Computed values

PW91 run on ordered Hf0.5Zr0.5O2 in P2_1, (0 0 1) surface plane, 10.5-Å-thick slab finished: calculated lowest direct band-gap energy E_dir = 2.227 eV
PBE+D3(BJ) run on MoSTe in P3m1, I substituting for Te (site 4 of 4), doped with 8.33% iodine finished: cell length a = 3.316 angstrom, c = 25.82 angstrom, doped-site bond distance d_avg, averaged over the 3 nearest neighbours = 2.739 angstrom, relative change in volume per atom = 0.153 %
PET-OMAD-S (machine-learned potential) run on Mo2Pt4NiSi5 in Pm, Ge substituting for Si (site 5 of 5), 1 out of 10 finished: substitution energy = 0.49 eV
r²SCAN+rVV10 run on brucite (H2MgO2), sheet, 1L finished: cleavage energy Ecl = 0.57 J m⁻²